{"compound": "Mg(IO3)2", "space_group": "P21", "method": "DFT-r2SCAN", "maximum phonon frequency [cm^-1]": 864, "maximum ωLO(Γ) [cm^-1]": 864, "average phonon frequency ⟨ω⟩ [cm^-1]": 358, "θD (from mean phonon frequency) [K]": 688, "max. phononic bandgap width [cm^-1]": 242, "zero-point energy [meV per atom]": 66.7}
{"compound": "Ba2CuScO4", "space_group": "P4/mmm", "system": "electrons", "method": "r²SCAN + spin-orbit coupling", "600 K Seebeck coefficient when doped to 1e+18 carriers per cubic centimeter [μV K⁻¹]": -711, "600 K Seebeck coefficient when doped to 1e+19 carriers per cubic centimeter [μV K⁻¹]": -513, "600 K Seebeck coefficient when doped to 1e+20 carriers per cubic centimeter [μV K⁻¹]": -317, "600 K Seebeck coefficient when doped to 1e+21 carriers per cubic centimeter [μV K⁻¹]": -137}
{"compound": "TlAlMo2O8", "space_group": "P-3m1", "method": "DFT-r2SCAN", "energy above the hull (EAH) [meV per atom]": 0.0, "atomisation energy per atom [eV per atom]": 5.56, "calculated density [g/cm3]": 4.63, "formation energy E_f calculated with spin–orbit coupling (SOC) [eV per atom]": -2.234}
{"compound": "ordered CdTe0.75Se0.25", "space_group": "P-43m", "method": "HSE06 + spin-orbit coupling", "undoped Seebeck coefficient at 600 K [μV K⁻¹]": -678, "undoped Seebeck coefficient at 900 K [μV K⁻¹]": -442}
{"compound": "NaIn", "space_group": "Fd-3m", "system": "holes in the valence band", "method": "HSE06 + spin-orbit coupling", "maximum PF/τ at 300 K [×10¹⁰ W/(m K² s)]": 0.50, "maximum PF/τ at 600 K [×10¹⁰ W/(m K² s)]": 1.3, "maximum PF/τ at 900 K [×10¹⁰ W/(m K² s)]": 1.5}
{"compound": "ordered Hf0.5Ti0.5O2", "space_group": "P-1", "system": "electrons as charge carriers", "method": "r²SCAN + spin-orbit coupling", "remark": "The electrons are so heavy that they may hop rather than move in bands, which the calculation assumes", "maximum PF/τ at 300 K [×10¹⁰ W/(m K² s)]": 14, "maximum PF/τ at 600 K [×10¹⁰ W/(m K² s)]": 16, "maximum PF/τ at 900 K [×10¹⁰ W/(m K² s)]": 17}
{"compound": "MgZn2Se3", "space_group": "Cc", "system": "holes in the valence band", "method": "r²SCAN + spin-orbit coupling", "900 K Seebeck coefficient when doped to 1e+18 carriers per cubic centimeter [μV K⁻¹]": 699, "900 K Seebeck coefficient when doped to 1e+19 carriers per cubic centimeter [μV K⁻¹]": 501, "900 K Seebeck coefficient when doped to 1e+20 carriers per cubic centimeter [μV K⁻¹]": 307, "900 K Seebeck coefficient when doped to 1e+21 carriers per cubic centimeter [μV K⁻¹]": 138}
{"compound": "LiNi2P2", "space_group": "I4/mmm", "method": "DFT-r2SCAN", "percent a-axis strain at 1% volumetric strain": 0.40, "per cent change in c-axis length for a unit-cell volume change of 1 per cent": 0.20}